- MnFe2Pd2Ni7 (space group P-4m2), Co substituting for Pd, 1 in 8: r2SCAN+rVV10 (remark: doubtful: it includes the strain energy of another functional's geometry) ΔE_sub 0.18 eV